Crystal, System, Theory, Remark, Alloy formation energy referenced to the corresponding In₂TeSe and Al₂TeSe sheets [meV atom⁻¹]
Al₂In₄Te₃Se₃, free-standing 2D crystal, PBE+D3(BJ), doubtful: it includes the strain energy of another functional's geometry, 2.080
Al4In2Te3Se3, sheet, r²SCAN, -, 1.635
AlInTeSe, free-standing 2D crystal, PBEsol, -, -7.003